Computed values

- InGaZnO₄ with an amorphous structure, O atom (bonded to 2 In and 2 Ga; 3.36 Å from the defect) at an O vacancy (charge 0; the missing O was bonded to 3 In and 1 Zn; nearest metals Zn at 1.6 Å, In at 2.0 Å, In at 2.3 Å, In at 2.5 Å and Zn at 3.0 Å): r²SCAN (remark: such values missed their lab check; a learned potential made the glass) ¹⁷O quadrupolar coupling constant C_Q 2.74 MHz, electric-field-gradient (EFG) asymmetry η 0.36
- amorphous indium gallium oxide with an atomic In:Ga ratio of 3:1, O atom (neighbours Ga at 1.80 Å (which has 4 O), Ga at 1.90 Å (5 O), In at 2.04 Å (5 O); 3.96 Å from the defect) at interstitial H (charge -1; as H on metal; nearest metals Ga at 1.7 Å, In at 1.7 Å, Ga at 2.6 Å, In at 2.9 Å and In at 3.4 Å): r²SCAN (remark: such values missed their lab check; a learned potential made the glass; usually not the lowest form at this charge; includes a lasting rearrangement of the glass) ¹⁷O quadrupolar coupling constant C_Q 5.16 MHz, electric-field-gradient (EFG) asymmetry η 0.53
- amorphous multicomponent oxide with In, Ga and Zn cations in a mole ratio of 1:1:4, O atom (bonded to 3 In and 1 Zn; 3.26 Å from the defect) at interstitial H (charge -1; as a hydroxyl; nearest metals In at 2.5 Å, Zn at 2.7 Å, Zn at 2.7 Å, Zn at 2.7 Å and Zn at 2.7 Å): LAK on r2SCAN geometries (remark: such values missed their lab check; a learned potential made the glass; metals trap two of the electrons, and in HSE06 such forms are almost never as stable as charge +1; includes a lasting rearrangement of the glass) ¹⁷O quadrupolar coupling constant C_Q -1.55 MHz
- amorphous multicomponent oxide with In, Ga and Zn cations in a mole ratio of 2:2:1, O atom (bonded to 2 Ga and 1 Zn; 3.46 Å from the defect) at interstitial H (charge +1; as a hydroxyl; nearest metals Zn at 2.3 Å, In at 2.5 Å, Zn at 2.6 Å, In at 2.6 Å and In at 2.8 Å): LAK on r2SCAN geometries (remark: such values missed their lab check; a learned potential made the glass) ¹⁷O quadrupolar coupling constant C_Q 4.76 MHz
- amorphous In-Ga-Zn oxide (In:Ga:Zn = 1:1:2), O atom (bonded to 2 Ga and 1 Zn at 1.81 to 1.91 Å), defect-free, quenched sample 4: r2SCAN with semicore states (remark: such values missed their lab check; a learned potential made the glass) ¹⁷O quadrupolar coupling constant C_Q 5.92 MHz
- amorphous In-Ga-Zn oxide (In:Ga:Zn = 3:1:1), O atom (bonded to 2 In and 1 Ga at 1.90 to 2.13 Å), defect-free, quenched sample 2: r²SCAN (remark: such values missed their lab check; a learned potential made the glass) ¹⁷O quadrupolar coupling constant C_Q 5.86 MHz, electric-field-gradient (EFG) asymmetry η 0.70
- amorphous multicomponent oxide with In, Ga and Zn cations in a mole ratio of 2:1:1, O atom (neighbours In at 2.06 Å (which has 5 O), In at 2.10 Å (5 O), In at 2.13 Å (6 O); 2.87 Å from the defect) at an O vacancy holding one H (charge -1; as H on metal; the missing O was bonded to 3 In and 1 Ga; nearest metals In at 1.8 Å, In at 2.4 Å, Ga at 2.6 Å, In at 3.5 Å and In at 3.6 Å): LAK on r2SCAN geometries (remark: such values missed their lab check; a learned potential made the glass; it may ionize in a larger cell; metals trap two of the electrons, and in HSE06 such forms are almost never as stable as charge +1; includes a lasting rearrangement of the glass) ¹⁷O quadrupolar coupling constant C_Q 4.31 MHz, electric-field-gradient (EFG) asymmetry η 0.56
- amorphous multicomponent oxide with In, Ga and Zn cations in a mole ratio of 1:4:1, O atom (bonded to 2 Ga and 1 Zn at 1.80 to 1.97 Å), defect-free quenched configuration #2: r2SCAN with semicore states (remark: such values missed their lab check; a learned potential made the glass) ¹⁷O quadrupolar coupling constant C_Q 5.17 MHz